Crystal & Symmetry & Method & net magnetic moment μ [μ_B/atom] \\
\hline
tetragonal BaPbS$_2$ & P4/mmm & r2SCAN+rVV10 & 0.00 \\